Calculated properties

compound; system; theory; remark; result
OH-covered a-SiO₂ with 4.1 OH nm⁻²; "reaction O-H* + O-Si(nPr)Cl2* → (O)2Si(nPr)Cl* + HCl (later ligand exchange; following O-H* + Si(nPr)Cl3 → O-Si(nPr)Cl2* + HCl; the grafted Si is bonded to one O of the surface), surface cell area 1.45 nm²"; HSE06-D3(BJ)//r2SCAN+rVV10; "not checked against measurements; one patch of a glass that a learned potential made"; "reaction energy (to the separated products) 0.67 eV; reaction energy (to the adsorbed products, before desorption) 0.35 eV; desorption energy of the gaseous product 0.32 eV"
Si(001)-2x1:H; reaction Cl(g) + H* → HCl(g) (abstraction by a radical) at a surface Ge atom next to Si, surface cell area 2.36 nm²; r2SCAN+rVV10; not checked against measurements; "reaction energy (from the separated reactants to the separated products) -1.39 eV; reaction energy (from the separated reactants to the adsorbed products, before desorption) -1.60 eV; desorption energy of the gaseous product 0.22 eV"
decomposition of surface-bound SiBr(CH₃)₃ to surface-bound Si(CH₃)₃ and bromine adatom on Mo(110); -; RPBE//rev-vdW-DF2; not checked against measurements; reaction energy (each species adsorbed separately) -1.23 eV
bare W(110); reaction HfI4 → HfI3* + I*, 1.13 nm² cell; optB88-vdW//r2SCAN+rVV10; "not checked against measurements; other bonds change too"; reaction energy (from the separated reactants to the adsorbed products) -4.68 eV
decomposition of surface-bound HCOO to surface-bound HCO and oxygen adatom on Cu(111); -; RPBE//rev-vdW-DF2; not checked against measurements; reaction energy (each species adsorbed separately) 1.99 eV
amorphous SiCN:H with a hydrogen content of 39 at.% (simulation cell Si₃₆N₂₂C₂₈H₅₄); reaction Si-C + H2 → Si-H + H-C of one molecule with one Si-C bond, for one 1.92 Å Si–C bond selected for low transition-state energy, attacked Si coordinated by 2 N and 2 C, leaving C by 1 H and 3 Si, at 93°, 102° and 146° to the breaking bond; r2SCAN on r2SCAN+rVV10 geometries; "the same calculation in r2SCAN+rVV10 missed its lab check on reaction energies; the glass is a bond-switching model"; reaction energy (from the free gas and the empty glass, negative if favourable) -0.26 eV
decomposition of surface-bound CH₃CH(CH₂)NC to surface-bound CH₃C(CH₂)NC and hydrogen adatom on Ni(111); -; r2SCAN+rVV10//rev-vdW-DF2; not checked against measurements; reaction energy (each species adsorbed separately) -0.43 eV
elementary step Si₂H₆* → 2SiH₃* on NiSi(111) (Ni/Si-terminated); -; rev-vdW-DF2; not checked against measurements; reaction energy (each species adsorbed separately) -1.41 eV